DFT results

Calculations on the (100) surface of Mn3Fe4 in I4/mmm with DFT (r2SCAN) yield a work function Φ of 3.72 eV. Calculations on the (10-10) surface of Fe3Co4Ge2 in P-3m1 with DFT (r2SCAN) yield a work function Φ of 4.48 eV. Calculations on a (100) slab of MnOs in Pmma, orthorhombic with DFT (r2SCAN) yield a work function Φ of 4.71 eV. With DFT (r2SCAN), we obtain for a (10-12) slab of Pt3In2 in P63/mmc, hexagonal a work function Φ of 4.85 eV. Calculations on a (100) slab of rocksalt YP in Fm-3m, cubic with r2SCAN+rVV10 yield a work function Φ of 4.11 eV. With DFT (PBEsol), we obtain for the (210) surface of TiBe in Pm-3m a work function Φ of 4.01 eV. With DFT (r2SCAN), we obtain for a (11-20) slab of Fe3Al2Ge in P63/mmc, hexagonal a work function Φ of 3.88 eV. Calculations on a (20-25) slab of Nb3O in R-3c, rhombohedral with DFT (r2SCAN) yield a work function Φ of 3.67 eV.